First-principles data

When MgNb$_{35}$N$_{18}$ (Cm) is calculated with r²SCAN, the ρ is 8.06 g/cm3, the decomposition energy (negative if stable) is 16 meV per atom, the E$_{coh}$ is 6.83 eV/atom and the total density of states (TDOS) at E$_F$ is 0.36 per eV per atom. When Y$_4$Ir$_3$ (I4/mmm) is calculated with r²SCAN, the ρ is 9.81 g/cm3, the decomposition energy (negative if stable) is 81 meV per atom, the E$_{coh}$ is 6.18 eV/atom and the total density of states (TDOS) at E$_F$ is 0.59 per eV per atom. We ran r2SCAN+U on Cr$_3$VO$_6$ (R$\bar{3}$) and found that its ρ is 5.12 g/cm3 and its decomposition energy (negative if stable) is 1 meV per atom. We ran r²SCAN on GeS (Pmc21) and found that its ρ is 3.79 g/cm3, its decomposition energy (negative if stable) is 74 meV per atom and its E$_{coh}$ is 3.64 eV/atom. Experimentally, GeS (Pnma) has a cohesive energy of 715 kJ/mol (heats of formation). Experimentally, GeS (amorphous) has a density of 3.31 g/cm³. When CdZnGaAlSbAsS$_2$ (P2$_1$) is calculated with r²SCAN, the ρ is 4.64 g/cm3, the decomposition energy (negative if stable) is 55 meV per atom and the E$_{coh}$ is 3.16 eV/atom. When Ba$_2$Cu$_2$ThS$_5$ (C2/m) is calculated with r²SCAN, the ρ is 5.49 g/cm3, the decomposition energy (negative if stable) is -45 meV per atom and the E$_{coh}$ is 5.06 eV/atom. We ran r²SCAN on Ni$_2$VSn (I4/mmm) and found that its ρ is 7.44 g/cm3, its E$_{coh}$ is 4.39 eV/atom and its total density of states (TDOS) at E$_F$ is 0.401 per eV per atom. We ran r²SCAN on La2CdAs2P2 (C222) and found that its ρ is 5.72 g/cm3, its E$_{coh}$ is 4.11 eV/atom and its total density of states (TDOS) at E$_F$ is 0.212 per eV per atom.